Calculated properties

| Compound | Space group | Method | Result |
|---|---|---|---|
| BiReO5 | P-1 | DFT-HSE06 | calculated E$_g$^dir 3.61 eV |
| CsCu$_2$TaS$_4$ | Ama2 | DFT-HSE06 | calculated E$_g$^dir 3.22 eV; calculated fundamental gap including spin–orbit effects 3.13 eV |
| radium nitrate | Pa$\bar{3}$ | DFT-HSE06 | calculated E$_g$^dir 5.66 eV |
| Ge$_2$P$_2$Se$_6$ | R$\bar{3}$ | DFT-HSE06 | calculated E$_g$^dir 1.65 eV |